Computed values

With BEEF-vdW, we obtain for Ni_Si in Si1 Te1 (R-3m, #166) (1 out of 14) a N(E) within ~0.4 eV of EF of 0.298 states/eV per atom.
Calculations on Fe_Cr (site 2 of 4) in Cr8 Ga1 Ta3 (P3m1, #156) (1 out of 24) with r2SCAN meta-GGA yield an energy of substitution of -0.08 eV.
With r2SCAN meta-GGA, we obtain for La3CrAlS7 (P63) a maximum site-projected spin moment of 3.550 μ_B.
Calculations on v_Ta^× (site 2 of 2) in Se2 Ta2 Te4 W1 (P3m1, #156) (vs. pure elements, 36 atoms/cell) with rVV10 yield a ΔEf of 1.29 eV.
Calculations on Al4 Ba2 Ga3 Si1 (P-4m2, #115) with r2SCAN meta-GGA yield an average volume per atom of 22.5 Å3/atom.
Calculations on the (010) face of I1 Mg1 Sb1 Se2 (C2/m, #12) (6.1 Å thin film) with DFT-LDA yield a CBM depth below vacuum of 4.76 eV.
Calculations on Rh substituting for Mg (4-fold site) in Mg3Nb6O11 (P-3m1) (1 in 6) with r2SCAN meta-GGA (remark: doubtful) yield a maximum site-projected spin moment of 1.683 μ_B.
With r2SCAN meta-GGA, we obtain for the (110) face of Al2 Cu1 Pt3 (P4/mmm, #123) (8.0 Å thin film) a γ_surf of 1.67 J m⁻².